Calculated properties

compound  space group  system  functional  remark  result
amorphous SiO2 with 4.1 OH/nm²  -  reaction O-H* + Mo(NMe2)4 → O-Mo(NMe2)3* + HNMe2 (Mo(NMe2)4 = tetrakis(dimethylamido)molybdenum) at a full inhibitor layer of (dimethylamino)trimethylsilane (bound by SiMe3(NMe2) + H* → SiC3H9* + C2H7N; 2.8 per nm²), surface cell area 1.45 nm², p = 10 Pa  transition-state theory on rev-vdW-DF2//r2SCAN+rVV10  not checked against measurements; from a constrained structure, not a true saddle; one patch of a glass that a learned potential made; the slab has a lower form; with estimated vibrations  log10 of net reaction events per site per second at 150 °C, disregarding competing reactions -33.2; log10 of net reaction events per site per second at 250 °C, disregarding competing reactions -27.8; log10 of net reaction events per site per second at 350 °C, disregarding competing reactions -24.1
antipolar orthorhombic (Pbca) ZrO2 with Ce on 12.5% of the cation sites, with the dopants filling adjacent cation planes in turn, normal to the polar phase's b axis  -  stress-free, Zr28Ce4O64 cell  DFT-LDA  not checked against measurements  total energy relative to the ferroelectric orthorhombic phase (Pca21) -4.8 meV per formula unit
zinc-blende GaAs  F-43m  vanadium (V, which isn't a vacancy) on Ga's site  DD-RSH-CAM  this method missed its lab check on levels  zero-phonon line for hole capture in charge state -1 1.17 eV; reorganization energy for hole capture by the q = -1 defect 0.21 eV; average phonon energy for hole capture in charge state -1 23 meV; Huang–Rhys factor S (lower bound, hole capture, q = -1) 9.2; crossing-point barrier for nonradiative multiphonon hole capture by the center in charge state -1 1.10 eV; luminescence peak if a centre of charge -1 captures a hole radiatively 0.96 eV
Mn at the Σ17 (410)[001] symmetric tilt grain boundary in fcc Cu  -  substituting for Cu 2.2 Å from the boundary plane, one solute atom per 0.79 nm²  r²SCAN  this method missed its lab check  segregation energy ΔE_seg from a bulk Cu substitutional site (negative if bound) -0.03 eV
tetragonal titanium trialuminide  I4/mmm  vacancy-assisted Fe migration, on the Al sublattice, in a pair with one Al vacancy  r²SCAN  not checked against measurements; an upper bound; activation energies built on it missed their lab check  migration barrier within the (001) plane 0.99 eV; E_m (3D), upper bound 1.30 eV; E_saddle,max (solute hops) − E_min (solute–vacancy pair) 0.97 eV
bare RuAl (110) substrate  -  surface Ru atom (bonded to 6 Al and 4 Ru, and to Si and I of the adsorbate; 0.3 Å above the adsorbate-free surface's top heavy atom) beside reacted SiI4 (split into ISi (on Ru) and 3 × I (on Ru)), surface coverage 1.00 nm⁻²  r2SCAN+rVV10  other products may be lower  shortest Ru–Al bond length 2.60 Å; length of the longest ruthenium–aluminum bond 2.79 Å; smallest bond length d(Ru–Ru) 2.98 Å; length of the longest ruthenium–ruthenium bond 3.15 Å; Ru–Si(ads) bond length 2.30 Å; Ru–I(ads) bond length 2.72 Å
bixbyite In2O3  Ia-3  Ga on In's site next to N on O's site, charge -1, on the In site with 6 O at 2.18 Å, atom: Ga with 1 N at 1.98 Å and 5 O at 2.09 to 2.11 Å, part of the defect  HSE06 ΔSCF on r2SCAN geometries  such values missed their lab check, which had only other elements  Ga 2p core-level binding energy shift relative to substitutional Ga on the In site in charge state 0 -0.71 eV
Mo (110), bare  -  reaction InMe3 → InMe2* + Me* (InMe3 = trimethylindium) at a full inhibitor layer of aniline (bound by aniline → C6H6N* + ½ H2; 2.6 per nm²), cell footprint 1.54 nm²  optB88-vdW//r2SCAN+rVV10  not checked against measurements  energy change of reaction from isolated reactants to adsorbed products 1.12 eV
bare noncrystalline Al2O3  -  reaction O-[C4H12NSi]* + MoO2Cl2 → O-MoOCl2(O[C4H12NSi])* at a full inhibitor layer of (dimethylamino)trimethylsilane (bound by SiMe3(NMe2) → SiC4H12N* + CH3*; 0.9 per nm²), cell footprint 1.11 nm²  r2SCAN+rVV10  an unconfirmed saddle; one patch of a glass that a learned potential made  smaller reactive Si-O separation at the transition state 1.87 Å; longer reacting Si-O distance at the transition state 1.96 Å; Mo–O distance of the forming or breaking bond in the activated complex 2.30 Å
gaseous SnH3(OH)⁻  -  doublet, anion of: trihydrido(hydroxo)tin  ωB97X-D3(BJ)  the ion is at best metastable  charge on the Sn atom from Hirshfeld population analysis (HPA) -0.05 e; algebraically smallest Hirshfeld (stockholder) charge on one hydrogen atom bound solely to the central tin -0.20 e; highest net Hirshfeld charge among H atoms bonded only to the central Sn -0.16 e; q_Hirshfeld(OH) -0.42 e; net Hirshfeld spin population at the Sn site 0.58; lowest integrated spin density of one terminal H on the central Sn (Hirshfeld partitioning) 0.01
Ru(0001) with 4.0×10¹⁴ cm⁻² F adsorbed on the terrace  -  etch step *RuOF2 + *F → RuOF3(g) (the Ru is an adatom, and takes F from the terrace), simulation cell with a 1.01 nm² cross-section parallel to the surface  rev-vdW-DF2//r2SCAN+rVV10  not checked against measurements  energy change to the adsorbed product in its lowest-energy binding mode found 0.25 eV
the gas-phase dissociative electron attachment e⁻ + Si(OEt)2 → Si(OEt) + OEt⁻  -  -  ωB97M-V//ωB97X-D3(BJ)  not checked against measurements  thermodynamic threshold energy at 0 K 3.22 eV